Simulation summary

Compound; Symmetry; Functional; Remark; Formation enthalpy [eV atom⁻¹]
BaMgBiF; P4/nmm, #129; PET-MAD-S 1.6 (machine-learned potential); -; -2.13
HfZrPtS6; P3m1, #156; r²SCAN+D3(BJ); -; -1.42
BaIrSn; P4/nmm, #129; SCAN; doubtful: it includes the strain energy of another functional's geometry; -0.48
V5Se4; I4/m; BEEF-vdW; doubtful: it includes the strain energy of another functional's geometry; -0.58
ordered Mg0.25Hg0.75S0.25Te0.75; Pmm2, #25; hybrid DFT (HSE06); doubtful: it includes the strain energy of another functional's geometry; -0.49
TiZr5N5; C2/m; DFT (LDA); doubtful: it includes the strain energy of another functional's geometry; -2.19
CoZr4N5; I4/m, #87; DFT-PBEsol; not the ground state; -1.48
CsNaLiSb; P21/m, #11; PET-MAD-S 1.6+D3(BJ) (machine-learned potential); -; -0.58
Ir3Rh3Pt2Al8; C2/m, #12; DFT (r2SCAN); -; -1.06
ordered Mg0.5Cd0.5GeAs2; P1, #1; optB88-vdW; doubtful: it includes the strain energy of another functional's geometry; -0.16
Au4Ga3Sb; I4/mmm, #139; BEEF-vdW; doubtful: it includes the strain energy of another functional's geometry; -0.06
ordered Ta0.5Nb0.5As; Pc, #7; PET-MAD-S 1.6 (machine-learned potential); -; -0.71
ordered TiTa1.5Nb1.5; Immm, #71; SG4; -; 0.03
ordered InSn0.5Ge0.5S2; P2/m, #10; DFT-PBEsol; -; -0.38
ordered ZrS0.2SeTe0.8; P3m1, #156; rev-vdW-DF2; -; -1.21
Mg3Pt2In2; R-3m, #166; hybrid DFT (HSE06); -; -0.68
AlNb2Mo; P4/mmm, #123; DFT (r2SCAN); -; -0.20
Ti3Cu5; P4/mmm, #123; DFT-PBEsol; -; -0.09
Rh2Cu7; Fmmm, #69; DFT (r2SCAN); -; 0.03
SrLi2Se2; C2/c, #15; DFT-PBEsol; -; -1.47
Cu2HgSiS2Te2; Fmm2, #42; DFT (r2SCAN); -; -0.28
Co3NiCu2; P4mm; DFT-PBEsol; -; 0.07
Sn2Si3; Imma; AM05; doubtful: it includes the strain energy of another functional's geometry; 0.14
Fe9Al2Ga; C2/c, #15; MACE-MPA-0 (machine-learned potential); -; -0.17